Crystal & Space group & System & lab value & Theory & Result \\
\hline
Bi3AsSe6 & - & atomically thin sheet, uniaxial strain of +1.2% parallel to the shortest primitive vector & - & PET-MAD-S 1.6 (machine-learned potential) & energy relative to the unstrained cell 0.642 meV/atom; uniaxial stress, positive in tension 0.611 N/m \\
ordered In0.75Ga0.25Se & P3m1 & -2.4% axial strain in the [1-100] direction & - & PBE+D3(BJ) & mean transverse strain 0.601 % \\
clausthalite (lead(II) selenide) & - & - & band gap = 0.26 eV (rocksalt, direct) & DFT-PBE & calculated band gap 0.43 eV \\
ordered Sn0.5Si0.5O2 & Cmmm & -0.75% biaxial strain parallel to (001) & - & rigid-ion Morse (force field) & energy relative to the unstrained cell 1.768 meV/atom; mean in-plane stress, positive in tension -3.772 GPa \\